[r²SCAN] CrFe4Ir4 (I4/mmm) (remark: doubtful: two programs disagree under PBEsol): total magnetic moment per atom = 1.14 μB/atom